{"compound": "Nb₈C₃N₅", "space_group": "Amm2", "system": "+1.5% uniaxial deformation along [010]", "method": "PBEsol", "mean atomic volume [Å³ per atom]": 11.0}
{"compound": "ZrCo₆Ge₃Si₃", "space_group": "P6̄m2", "system": "+2.4% equibiaxial strain in (0001), other strain components zero", "method": "LDA", "computed VBM–CBM gap [eV]": 0.00}
{"compound": "Cd₂Bi₂O₇", "space_group": "Fd3̄m", "method": "PBE", "crystallographic density D_x [g/cm3]": 7.864, "mean NN distance [angstrom]": 2.179, "a-axis length [angstrom]": 10.84, "average of the 6 shortest interatomic distances from the Bi site [angstrom]": 2.116}
{"compound": "GeSi₅", "space_group": "P3m1", "method": "GFN1-xTB (tight binding)", "mean atomic volume [Å³ per atom]": 22.3}
{"compound": "Hf₂WVO₈", "space_group": "Cmmm", "method": "CHGNet 0.3.0 (machine-learned potential)", "mean atomic volume [Å³ per atom]": 12.2}
{"compound": "LiOsCa₂O₆", "space_group": "Fm3̄m", "system": "pressure: 12 GPa", "method": "PET-OMAD-S (machine-learned potential)", "mean atomic volume [Å³ per atom]": 10.1}
{"compound": "Y₂Ga₅N₇", "space_group": "R3̄m", "method": "LDA", "formation energy [eV per atom]": -0.76}
{"compound": "CuIn₅S₄Se₄", "space_group": "Cmm2", "method": "PET-OMat-S+D3(BJ) (machine-learned potential)", "formation energy [eV per atom]": -0.54}